Simulation summary

- theta-alumina, hafnium–vacancy complex (Hf_Al–V_O), charge 0, spin 1/2, on the Al site with 6 O at a mean 1.93 Å and the O site with 3 Al at a mean 1.79 Å, about Cs symmetry, nucleus: Al with 3 O at 1.78 to 1.83 Å, 2.86 Å from the atom with the most spin, mean of 2 alike: DD-PBE0 on HSE06 geometries e²qQ/h of ²⁷Al 5.93 MHz, atomic spin population (Voronoi partitioning) 0.132 electrons
- 2H-aluminum nitride, oxygen–titanium complex (O_N–Ti_Al), charge +1, spin 1/2, about Cs symmetry, nucleus: Al with 4 N at 1.87 to 1.90 Å, 3.16 Å from the atom with the most spin, mean of 2 alike: r2SCAN on HSE06 geometries e²qQ/h of ²⁷Al -2.15 MHz, atomic spin population (Voronoi partitioning) 0.004 electrons